{"formula": "InGaAl2P4", "sg": "R3m", "case": "1 + 1 superlattice", "xc": "GFN1-xTB (tight binding)", "average volume per atom [Å3/atom]": 22.7}
{"formula": "Se1 Te1 W1", "case": "2D slab, two layers, turned 180°, Te over a hollow", "xc": "r²SCAN+rVV10", "remark": "doubtful", "EA [eV]": 4.56}
{"formula": "Nb1 Se1 Te1", "case": "2D slab, two layers, turned 180°, Se over Te", "xc": "SCAN", "remark": "doubtful", "E_vac − E_F [eV]": 5.05}
{"formula": "Ge4 S2 Se1 Te1", "sg": "#6", "case": "1 + 1 superlattice", "xc": "HSE06@PBE", "calculated energy gap [eV]": 1.25}
{"formula": "lead diiodide", "case": "2D slab, two layers, parallel, I over Pb", "xc": "r²SCAN+D3(BJ)", "binding energy per unit area between the two layers [J/m^2]": 0.158}
{"formula": "Ga1 In1 P2", "sg": "#26", "case": "1 + 1 superlattice", "xc": "HSE", "calculated energy gap [eV]": 1.68, "measured": "Ga1 In1 P2 (phase not stated): band gap 1.83 eV (p-type layer in tandem cell)"}
{"formula": "N4 Nb2 S1 Se1 Y2", "sg": "#187", "case": "1 + 1 superlattice", "xc": "GGA-PBEsol", "average volume per atom [Å3/atom]": 14.9}
{"formula": "TaSTe", "case": "sheet, two layers, turned 180°, S over S", "xc": "GGA-PBEsol", "remark": "doubtful", "E_vac − E_F [eV]": 4.28}